Computed values

Compound	Case	Functional	Remark	Co-adsorption energy of both molecules before reaction (negative if bound) [eV]	Reaction energy (from the separated reactants to the separated products) [eV]	Reaction energy (from the separated reactants to the adsorbed products, before desorption) [eV]	Desorption energy of the gaseous product [eV]
low-cristobalite SiO2(101) carrying 4.9 single (Q³) SiOH groups per 100 Å²	reaction O-H* + BCl3 + MeNH2 → O-BCl2* + MeNH2·HCl (first ligand exchange), lateral cell size 1.63 nm²	r2SCAN+rVV10	not checked against measurements	-2.27	-1.24	-2.61	1.37